Compound & Space group & Functional & Result \\
\hline
K$_2$MnInCl$_6$ & P$\bar{1}$ & r2SCAN+U+rVV10 & ΔE to next VB (same spin) 0.25 eV \\
Tl$_2$TcBr$_6$ & Fm$\bar{3}$m & r2SCAN+rVV10 & ΔE to next VB (same spin) 0.00 eV \\
BaV(AsO$_4$)$_2$ & C2/m & r2SCAN+U & ΔE to next VB (same spin) 0.95 eV \\
MnPa$_2$S$_6$ & Pnnm & r2SCAN+rVV10 & ΔE to next VB (same spin) 0.25 eV \\
Rb3Mn2F7 & I4/mmm & r2SCAN+U & ΔE to next VB (same spin) 0.00 eV \\
FeN & Pmmn & DFT (r2SCAN) & ΔE to next VB (same spin) 0.17 eV \\
CaIrO3-type sodium nickel trifluoride & - & r2SCAN+U & ΔE to next VB (same spin) 0.02 eV \\
Li$_2$CuRuF$_8$ & Cmmm & DFT (r2SCAN) & ΔE to next VB (same spin) 0.06 eV \\
AgCo(SO$_4$)$_2$ & P$\bar{1}$ & r2SCAN+U & ΔE to next VB (same spin) 0.00 eV \\
Sr$_2$La$_2$MgMnO$_8$ & Pmm2 & r2SCAN+U & ΔE to next VB (same spin) 0.00 eV \\
Y$_2$CuTiS$_5$ & Cmc2$_1$ & DFT (r2SCAN) & ΔE to next VB (same spin) 0.00 eV \\
Rb$_3$Ba$_2$RuO$_6$ & C2/m & DFT (r2SCAN) & ΔE to next VB (same spin) 0.00 eV \\
rhombohedral F$_6$Li$_2$NaRu & R3, no. 146 & DFT (r2SCAN) & ΔE to next VB (same spin) 0.00 eV; splitting between the highest spin-up and highest spin-down valence states 0.41 eV \\
TlIrTeO$_6$ & Imma & DFT (r2SCAN) & ΔE to next VB (same spin) 0.11 eV \\
LaCu$_2$PuO$_2$Te$_2$ & P4mm & DFT (r2SCAN) & ΔE to next VB (same spin) 0.00 eV \\
K3Sc2MoO6 & C2/m & r2SCAN+U & ΔE to next VB (same spin) 0.07 eV \\
Cs$_2$NpO$_2$Se$_2$ & C2/m & r2SCAN+rVV10 & ΔE to next VB (same spin) 0.00 eV \\
SrZnCmRuO6 & Pc & DFT (r2SCAN) & ΔE to next VB (same spin) 0.00 eV \\
monoclinic CuLi$_4$O$_6$Te & C2, no. 5 & DFT (r2SCAN) & ΔE to next VB (same spin) 0.35 eV \\
TlCoVS$_3$ & P2$_1$/m & DFT (r2SCAN) & ΔE to next VB (same spin) 0.15 eV \\
K$_3$RuO$_4$F & I4/mcm & DFT (r2SCAN) & ΔE to next VB (same spin) 0.08 eV \\
ZnFeGeO$_4$ & P4$_1$22 & r2SCAN+U & ΔE to next VB (same spin) 0.00 eV \\
C$_{28}$H$_{32}$Br$_2$CuN$_8$O$_2$ & P$\bar{1}$ & r2SCAN+rVV10 & ΔE to next VB (same spin) 0.25 eV; splitting between the highest spin-up and highest spin-down valence states 0.00 eV \\
SrAgF4 & C2/m & DFT (r2SCAN) & ΔE to next VB (same spin) 0.45 eV \\
Cs2USe3 & C2/m & r2SCAN+rVV10 & ΔE to next VB (same spin) 0.01 eV \\
fluor-buergerite (NaFe$_3$Al$_6$Si$_6$O$_{21}$(BO$_3$)$_3$F) & - & r2SCAN+U & ΔE to next VB (same spin) 0.07 eV; splitting between the highest spin-up and highest spin-down valence states 0.08 eV \\
W6PCl17 & C2 & r2SCAN+U+rVV10 & ΔE to next VB (same spin) 0.00 eV \\
Li$_2$TcF$_7$ & C2/c & DFT (r2SCAN) & ΔE to next VB (same spin) 0.00 eV \\
CuZnF$_4$ & C2/c & DFT (r2SCAN) & ΔE to next VB (same spin) 0.00 eV \\
NiFeNbO$_4$F$_2$ & Pm & r2SCAN+U & ΔE to next VB (same spin) 0.08 eV \\
Ba$_2$CaIrO$_6$ & Fm$\bar{3}$m & DFT (r2SCAN) & ΔE to next VB (same spin) 0.26 eV \\
ZnNiP2O7 & P-1 & r2SCAN+U & ΔE to next VB (same spin) 0.00 eV \\